RbAlS₃ in Cc was studied in r2SCAN meta-GGA, where its bulk modulus B equals 16 GPa.
Within vdW-DF-cx, SbS in P2₁/c is found to have an E_f of -0.11 eV/atom.
the MoPd₃ (100) surface in Pmmn was studied in r2SCAN meta-GGA, where its surface energy γ equals 1.93 J/m².
Ta₃O₇F in Cmm2 (gap: HSE06, wavelength: 450, thickness: 500) was studied in an independent-particle absorption spectrum (r2SCAN, shifted to HSE06's gap), where its calculated energy of the absorption threshold above the fundamental gap equals 0.78 eV, its refractive index n (λ = 450 nm) equals 2.24 and its birefringence at 450 nm equals 0.405.